Crystal; Space group; Case; expt.; Functional; Remark; Result
orthorhombic Pd2Bi; No. 36; -; -; HSEsol; -; density of states within about 0.4 eV of the Fermi energy 0.251 states/eV per atom
monoclinic FeCd2SeTe2; No. 12; -; -; PBEsol; doubtful: the average over energy may be far from the value at the Fermi level itself, and can even change the other way; density of states within about 0.4 eV of the Fermi energy 0.766 states/eV per atom
Al4Zr2C5; R-3m; +1.5% uniaxial strain along [1-100], other dimensions held; -; PBEsol; -; "density of states within about 0.4 eV of the Fermi energy 0.175 states/eV per atom; energy difference ΔE with respect to the unstrained lattice 3.042 meV atom⁻¹; uniaxial stress (tension positive) 5.516 GPa"
orthorhombic HfNiGe; No. 62; -; -; PBEsol; doubtful: the average over energy may be far from the value at the Fermi level itself, and can even change the other way; density of states within about 0.4 eV of the Fermi energy 0.397 states/eV per atom
orthorhombic Ga5N3Se3; No. 25; -; -; LDA; -; density of states within about 0.4 eV of the Fermi energy 0.069 states/eV per atom
cubic Ba2MnNbO6; No. 225; spin-paired calculation; -; PBEsol; -; "density of states within about 0.4 eV of the Fermi energy 0.583 states/eV per atom; energy difference ΔE with respect to the ferromagnetically initialised state 731.7 meV per Mn atom"
tetragonal NiCu4; No. 84; 12 GPa; -; LDA (VWN); -; density of states within about 0.4 eV of the Fermi energy 0.465 states/eV per atom
monoclinic Pt3Au8; No. 12; -; -; r²SCAN; -; density of states within about 0.4 eV of the Fermi energy 0.327 states/eV per atom
Ba3Au2Zn2P4; P-3m1; -3% biaxial strain in the (0001) plane, other dimensions held; -; optPBE-vdW; -; "density of states within about 0.4 eV of the Fermi energy 0.189 states/eV per atom; mean in-plane stress σ∥ (positive = tensile) -4.794 GPa"
monoclinic KVS2O8; No. 12; -; -; PBEsol; -; "density of states within about 0.4 eV of the Fermi energy 0.273 states/eV per atom; spin polarization near the Fermi level 100 %; largest local spin magnetic moment μ_spin 1.850 μ_B"
trigonal In5GaN3As3; No. 156; 5 GPa; -; PBEsol; -; density of states within about 0.4 eV of the Fermi energy 0.301 states/eV per atom
tetragonal MnAl; No. 123; up-up-down spin configuration; MnAl (τ, P4/mmm): ordered moment 1.94 μB (for Mn); PBEsol+SOC; -; "density of states within about 0.4 eV of the Fermi energy 0.764 states/eV per atom; largest local spin magnetic moment μ_spin 2.590 μ_B; max. abs. orbital moment on a single atom 0.022 μ_B; energy relative to the ferromagnetically initialized state 105.3 meV per Mn atom"
orthorhombic Zr4VMo5Ir2; No. 38; -; -; PBEsol; -; density of states within about 0.4 eV of the Fermi energy 0.820 states/eV per atom
Y6Al3O2; I4/mmm; -; -; LDA; -; density of states within about 0.4 eV of the Fermi energy 0.609 states/eV per atom
monoclinic ordered Ag4Al1.5Ga1.5; No. 6; Pm configuration, 67% heteroatomic pairs; -; r²SCAN+D4+SOC; -; density of states within about 0.4 eV of the Fermi energy 0.269 states/eV per atom
trigonal NbW3SSe7; No. 156; -; -; r²SCAN+rVV10; -; density of states within about 0.4 eV of the Fermi energy 0.219 states/eV per atom
orthorhombic Fe4Co3PtB4; No. 38; -; -; rSCAN; -; "density of states within about 0.4 eV of the Fermi energy 0.522 states/eV per atom; spin polarization near the Fermi level -51.04 %; largest local spin magnetic moment μ_spin 2.601 μ_B"
triclinic Co2Ni3Pt5Cu6; No. 1; P1 configuration, 41% heteroatomic pairs; -; BEEF-vdW; -; "density of states within about 0.4 eV of the Fermi energy 1.001 states/eV per atom; spin polarization near the Fermi level -41.16 %; largest local spin magnetic moment μ_spin 1.789 μ_B"
trigonal VMo2TaO8; No. 156; -; -; r²SCAN+rVV10; doubtful: the average over energy may be far from the value at the Fermi level itself, and can even change the other way; density of states within about 0.4 eV of the Fermi energy 0.183 states/eV per atom
tetragonal Cu9In2Ge; No. 123; biaxial ε∥ = -1%, (110) plane; -; BEEF-vdW; -; "density of states within about 0.4 eV of the Fermi energy 0.322 states/eV per atom; energy difference ΔE with respect to the unstrained lattice 1.791 meV atom⁻¹; mean in-plane stress σ∥ (positive = tensile) -1.821 GPa"
monoclinic Cd3Zn3SeTe5; No. 10; -; -; PBEsol+D3(BJ); -; density of states within about 0.4 eV of the Fermi energy 0.357 states/eV per atom
GeGa4STe6; P-3m1; on the lattice of GeIn4STe6; -; r²SCAN+rVV10; -; density of states within about 0.4 eV of the Fermi energy 0.398 states/eV per atom
monoclinic Cu2ZrTe3; No. 11; -; -; LDA; -; density of states within about 0.4 eV of the Fermi energy 0.164 states/eV per atom
tetragonal Ti4CoAu8Al3; No. 123; 8 GPa; -; HSE06; -; "density of states within about 0.4 eV of the Fermi energy 0.368 states/eV per atom; spin polarization near the Fermi level 15.65 %; largest local spin magnetic moment μ_spin 1.984 μ_B"
tetragonal ordered Sc2Te0.25S0.75; No. 107; -; -; PBEsol; -; density of states within about 0.4 eV of the Fermi energy 0.885 states/eV per atom
TiCoSi; Pnma; -; -; r²SCAN; -; density of states within about 0.4 eV of the Fermi energy 0.711 states/eV per atom
TaTi3Si4C8; R3m; at 8 GPa; -; TM; -; density of states within about 0.4 eV of the Fermi energy 0.172 states/eV per atom
orthorhombic W6CoPtNi4; No. 38; biaxial ε∥ = -1.5%, (100) plane; -; r²SCAN; -; "density of states within about 0.4 eV of the Fermi energy 0.739 states/eV per atom; energy difference ΔE with respect to the unstrained lattice 12.10 meV atom⁻¹; mean in-plane stress σ∥ (positive = tensile) -9.807 GPa"
orthorhombic MnNi5Cu6; No. 71; -; -; SOGGA11; -; "density of states within about 0.4 eV of the Fermi energy 1.088 states/eV per atom; spin polarization near the Fermi level -12.03 %; largest local spin magnetic moment μ_spin 3.326 μ_B"
orthorhombic Cu2CdGeS2Te2; No. 40; -; -; PBEsol; -; "density of states within about 0.4 eV of the Fermi energy 0.161 states/eV per atom; relative energy vs. Fmm2 ordering 24.05 meV atom⁻¹"
Y6AsP4Bi; C2/m; +1.6% uniaxial strain along [001]; -; r²SCAN; -; "density of states within about 0.4 eV of the Fermi energy 0.105 states/eV per atom; energy difference ΔE with respect to the unstrained lattice 2.381 meV atom⁻¹; uniaxial stress (tension positive) 1.980 GPa"
triclinic C4N5S3; No. 2; -; -; TM; -; density of states within about 0.4 eV of the Fermi energy 0.185 states/eV per atom